Simulation summary

Calculations on Cu₂ZnSnS₄ (I4̄) (+1% uniaxial strain along [001]) with DFT (PBEsol) yield a lattice constant a of 5.361 Å, a lattice constant c of 10.88 Å, a density of 4.668 g/cm³, a mean distance to the nearest neighbour of 2.308 Å, a shortest distance from S to its first shell of neighbours of 2.281 Å and a longest distance from S to its first shell of neighbours of 2.444 Å. When unstrained Cu2ZnSnS4 (I-4) is measured, a = 5.411, c = 10.831 Å (powder, XRD). When unstrained Cu2ZnSnS4 (kesterite, I-4) is measured, the density is 4.6 g/cm³ (X-ray density from cell and atomic weights, approximate). With WC, we obtain for cubic LaAlO₃ (Pm3̄m) (+3% uniaxial strain along [001]) an energy relative to the unstrained cell of 8.041 meV/atom and a uniaxial stress, positive in tension of 7.819 GPa. With PET-OMat-S+D3(BJ) (machine-learned potential), we obtain for 1T-SnSe₂ (-2.25% uniaxial strain along [1-100]) (remark: without LO-TO splitting) a top optical phonon of 249 cm⁻¹. Calculations on CoNiAl2 (Cmcm) (+2% biaxial strain in the (001) plane) with MACE-MPA-0 (machine-learned potential) yield a volume of 12 Å³ per atom.